First-principles data

Cd2Al3GaTe8 (space group C2) by LDA (remark: doubtful: it includes the strain energy of another functional's geometry) → formation energy -0.4 eV per atom
RhCo₆ (space group No. 12) by r2SCAN → formation energy 0.0 eV per atom
AlAg₂BO₄ (space group No. 82) by r2SCAN → lattice constant a 4.838 Å, lattice constant c 7.436 Å, density 6.059 g/cm³, mean distance to the nearest neighbour 1.752 Å
Ga₂IrTi₅ (space group No. 139) by vdW-DF-C09 → volume 15 Å³ per atom
CoW (space group No. 51) by WC → density of states within about 0.2 eV of the Fermi level 0.830 states/eV per atom, mean Fermi velocity 4.029 10⁵ m/s
TiPt2S5Se (space group Cm), +1.5% uniaxial strain along [100] by mBEEF → theoretical band gap 0.9 eV
ZrTiIr4Cu2 (space group P4/mmm), at 6 GPa by r2SCAN → change in volume -2.282 %
LiHfRhPb (space group F-43m) by HSE06 → formation energy -0.7 eV per atom
NbZnLaSrO₆ (space group No. 1) by PBEsol → density 6.338 g/cm³, mean distance to the nearest neighbour 2.069 Å, lattice constant a 5.606 Å, lattice constant b 5.617 Å, lattice constant c 5.623 Å, mean distance from the Sr site to its 12 nearest neighbours 2.834 Å
Ag6AsPS8 (space group Pm), on the lattice of Ag6AsPSe8 by r2SCAN → theoretical band gap 0.8 eV
Cu₄Co₂Ni₅ (space group No. 8) by r2SCAN → volume 11 Å³ per atom
LaFBr₂ (space group No. 194) by HSE06+D3 → theoretical smallest direct gap 5.097 eV
Sn₂TiZrSe₂ (space group No. 99) by SOGGA (remark: without LO-TO splitting) → highest zone-center phonon frequency 271 cm⁻¹
Au₂Mg₂SrSi₂ (space group No. 166) by HSE06 → density of states within about 0.2 eV of the Fermi level 0.174 states/eV per atom
LiAlTe2 (space group I-42d) by rSCAN → mean electron effective mass 0.38 electron masses
Ni₂Y₇TeSe (space group No. 44), uniaxial strain ε = -0.5% along [001] by SOGGA (remark: doubtful: the average over energy may be far from the value at the Fermi level itself, and can even change the other way) → density of states within about 0.4 eV of the Fermi level 0.936 states/eV per atom